Computed values

Task: estimate the r2SCAN result for Hf$_5$N$_7$Sc$_2$ in I4/mmm.
Answer: logarithmic mean energy of the phonons that couple in r2SCAN 25.6 meV, London penetration depth without defects in r2SCAN 35 nm, coherence length without defects in r2SCAN 108 nm, spread of the superconducting gap over the Fermi surface in r2SCAN 85 % and product of λ and the phonons' mean square energy in r2SCAN 1071 meV²

Task: estimate the r2SCAN result for Heusler LuNi2Sn in Fm-3m.
Answer: logarithmic mean energy of the phonons that couple in r2SCAN 9.9 meV, London penetration depth without defects 62 nm, coherence length without defects in r2SCAN 225 nm, spread of the superconducting gap over the Fermi surface in r2SCAN 55 % and product of λ and the phonons' mean square energy in r2SCAN 81 meV²

Task: estimate the r2SCAN result for C$_{10}$Mo$_4$Sc$_4$TaTi in R-3m.
Answer: logarithmic mean energy of the phonons that couple in r2SCAN 27.3 meV, London penetration depth without defects in r2SCAN 96 nm, coherence length without defects in r2SCAN 5 nm, spread of the superconducting gap over the Fermi surface in r2SCAN 88 %, product of λ and the phonons' mean square energy in r2SCAN 2160 meV² and depairing current density without defects 234 MA/cm²

Q: What does r2SCAN give for BaSn in Cmcm?
A: The logarithmic mean energy of the phonons that couple in r2SCAN is 8.2 meV and the product of λ and the phonons' mean square energy is 15 meV².

Q: What does r2SCAN give for OZr$_2$ in P-3m1?
A: The logarithmic mean energy of the phonons that couple in r2SCAN is 24.3 meV, the London penetration depth without defects in r2SCAN is 54 nm, the coherence length without defects in r2SCAN is 3816 nm and the product of λ and the phonons' mean square energy in r2SCAN is 294 meV².

Task: estimate the r2SCAN result for W2Tc5Ge2 in I4/mmm.
Answer: logarithmic mean energy of the phonons that couple in r2SCAN 16.8 meV, London penetration depth without defects in r2SCAN 55 nm, coherence length without defects in r2SCAN 46 nm, spread of the superconducting gap over the Fermi surface in r2SCAN 70 % and product of λ and the phonons' mean square energy in r2SCAN 296 meV²

Q: What does r2SCAN give for ZrTiNb3In in P4mm?
A: The logarithmic mean energy of the phonons that couple in r2SCAN is 13.4 meV, the London penetration depth without defects in r2SCAN is 57 nm, the coherence length without defects is 22 nm, the spread of the superconducting gap over the Fermi surface in r2SCAN is 30 % and the product of λ and the phonons' mean square energy in r2SCAN is 292 meV².

Task: estimate the r2SCAN result for As$_2$LaRu$_2$ in I4/mmm.
Answer: logarithmic mean energy of the phonons that couple in r2SCAN 5.4 meV, London penetration depth without defects in r2SCAN 73 nm, coherence length without defects in r2SCAN 40 nm, spread of the superconducting gap over the Fermi surface in r2SCAN 80 % and product of λ and the phonons' mean square energy in r2SCAN 146 meV²